Computed values

| Formula | Case | Method | Remark | log10 kf (kf in s⁻¹, ZPE-corrected) at 125 °C | log10 kf (kf in s⁻¹, ZPE-corrected) at 400 °C | log10 kr (s⁻¹, ZPE-corrected, T = 125 °C) | log10 kr (s⁻¹, ZPE-corrected, T = 400 °C) |
|---|---|---|---|---|---|---|---|
| dangling bond on a Ge atom back-bonded to two Ge and one Si, near the interface between SiO2 and unstrained Si0.25Ge0.75(001) | 0.5 Å into the Si0.25Ge0.75 from interface 2, total charge 0, reaction: Ge-H + H′2 → Ge-H′ + HH′ | r2SCAN+rVV10 + transition-state theory with a kT/h prefactor | one path at one site in one model; the same calculation in HSE06 missed its lab check | -23.4 | -8.4 | -14.0 | -2.8 |
| a Si dangling bond (backed by two Si and one O) near the interface of SiO2 on Si(001) under 1.5% biaxial compression | 0.7 Å into the Si from interface 2, total charge 0, reaction: Si• + H2 → Si-H + H | LC-ωPBE + transition-state theory with a kT/h prefactor | one path at one site in one model; the released atom ends up bonded, not free; the same calculation in HSE06 missed its lab check | 5.6 | 8.8 | 6.7 | 9.4 |
| an N dangling bond (backed by three Ga) near the interface of SiO2 on the polar faces of Al0.25Ga0.75N | 1.0 Å into the Al0.25Ga0.75N from interface 2, the N face, (000-1), of Al0.25Ga0.75N against SiO2, total charge 0, reaction: N-H + H′2 → N-H′ + HH′ | r2SCAN + transition-state theory with a kT/h prefactor | one path at one site in one model; not checked against measurements | -30.9 | -12.8 | -30.9 | -12.8 |